DFT results

Formula; System; Method; Remark; Result
a Si dangling bond (backed by two O and one Si) near the interface of SiO2 on Si(001) (model 2); 0.9 Å into the amorphous SiO2 from interface 1, total charge 0, reaction: Si-H + H′2 → Si-H′ + HH′; HISS + transition-state theory with a kT/h prefactor; "one path at one site in one model; the same calculation in HSE06 missed its lab check"; "log10(kf/s⁻¹) with zero-point energy correction at 125 °C -18.3; log10(kf/s⁻¹) with zero-point energy correction at 400 °C -5.3; decadic logarithm of the ZPVE-corrected rate constant of the reverse reaction in s⁻¹ at 125 °C -19.8; decadic logarithm of the ZPVE-corrected rate constant of the reverse reaction in s⁻¹ at 400 °C -6.2"
•Si≡Si_2O defect in the near-interface region of HfO2/SiO2 on (001)-oriented Si (structural model 2); 0.5 Å into the Si from interface 1, the upper (001) face of Si against SiO2, total charge 0, reaction: Si• + H2 → Si-H + H; r2SCAN+rVV10 + transition-state theory with a kT/h prefactor; "one path at one site in one model; the released atom ends up bonded, not free; the same calculation in HSE06 missed its lab check"; "log10(kf/s⁻¹) with zero-point energy correction at 125 °C 4.0; log10(kf/s⁻¹) with zero-point energy correction at 400 °C 7.8; decadic logarithm of the ZPVE-corrected rate constant of the reverse reaction in s⁻¹ at 125 °C -7.3; decadic logarithm of the ZPVE-corrected rate constant of the reverse reaction in s⁻¹ at 400 °C 1.2"
Si dangling bond bonded to two C atoms and one N atom near the interface between nitrided SiO2 and 4H-SiC(11-20); 0.6 Å into the 4H-SiC from interface 1, total charge 0, reaction: Si-H + HCl → Si-Cl + H2; RPBE + transition-state theory with a kT/h prefactor; "one path at one site in one model; not checked against measurements"; "log10(kf/s⁻¹) with zero-point energy correction at 125 °C 7.2; log10(kf/s⁻¹) with zero-point energy correction at 400 °C 9.8; decadic logarithm of the ZPVE-corrected rate constant of the reverse reaction in s⁻¹ at 125 °C -6.6; decadic logarithm of the ZPVE-corrected rate constant of the reverse reaction in s⁻¹ at 400 °C 1.6"
N(Si)2 dangling-bond defect near the Si(001)/Si2N2O interface; 4.6 Å into the amorphous Si2N2O from interface 1, total charge 0, reaction: N-H + H′2 → N-H′ + HH′; HSE06 + transition-state theory with a kT/h prefactor; "one path at one site in one model; not checked against measurements"; "log10(kf/s⁻¹) with zero-point energy correction at 125 °C -7.2; log10(kf/s⁻¹) with zero-point energy correction at 400 °C 1.3; decadic logarithm of the ZPVE-corrected rate constant of the reverse reaction in s⁻¹ at 125 °C -7.2; decadic logarithm of the ZPVE-corrected rate constant of the reverse reaction in s⁻¹ at 400 °C 1.3"
an O vacancy near the interface of amorphous SiO2 on amorphous InGaZnO4; 3.1 Å into the amorphous InGaZnO4 from interface 2, total charge +1, reaction: H in the O vacancy → the vacancy + H on a nearby anion; HSE06 + transition-state theory with a kT/h prefactor; "one path at one site in one model; not checked against measurements"; "log10(kf/s⁻¹) with zero-point energy correction at 125 °C 1.1; log10(kf/s⁻¹) with zero-point energy correction at 400 °C 6.1"
Ge dangling bond backed by two Si and one Ge near the interface of SiO2 on relaxed Si0.75Ge0.25(001); 0.9 Å into the Si0.75Ge0.25 from interface 1, total charge 0, reaction: Ge• + H2 → Ge-H + H; HSE06 + transition-state theory with a kT/h prefactor; "one path at one site in one model; the released atom ends up bonded, not free; an end point may not be fully relaxed; this method missed its lab check"; "log10(kf/s⁻¹) with zero-point energy correction at 125 °C -1.6; log10(kf/s⁻¹) with zero-point energy correction at 400 °C 4.6; decadic logarithm of the ZPVE-corrected rate constant of the reverse reaction in s⁻¹ at 125 °C 8.2; decadic logarithm of the ZPVE-corrected rate constant of the reverse reaction in s⁻¹ at 400 °C 10.4"
Si dangling bond (backed by one Ge, one O and one Si) near the interface of HfO2/SiO2 on Si0.75Ge0.25(001) strained to Si; 0.6 Å into the Si0.75Ge0.25 from interface 1, the upper (001) face of Si0.75Ge0.25 against SiO2, total charge 0, reaction: Si-F + H2O → Si-OH + HF; r2SCAN + transition-state theory with a kT/h prefactor; "one path at one site in one model; more than one step, with one saddle converged; not checked against measurements"; "log10(kf/s⁻¹) with zero-point energy correction at 125 °C -27.8; log10(kf/s⁻¹) with zero-point energy correction at 400 °C -10.9; decadic logarithm of the ZPVE-corrected rate constant of the reverse reaction in s⁻¹ at 125 °C -4.3; decadic logarithm of the ZPVE-corrected rate constant of the reverse reaction in s⁻¹ at 400 °C 3.0"
near-interface oxygen vacancy in a-HfO2/a-In3GaZn2O8; 1.2 Å into the amorphous In3GaZn2O8 from interface 1, total charge 0, reaction: the O vacancy + H2 → 2 H on its cations; HSE06 + transition-state theory with a kT/h prefactor; "one path at one site in one model; not checked against measurements"; "log10(kf/s⁻¹) with zero-point energy correction at 125 °C -0.2; log10(kf/s⁻¹) with zero-point energy correction at 400 °C 5.4; decadic logarithm of the ZPVE-corrected rate constant of the reverse reaction in s⁻¹ at 125 °C -6.5; decadic logarithm of the ZPVE-corrected rate constant of the reverse reaction in s⁻¹ at 400 °C 1.7"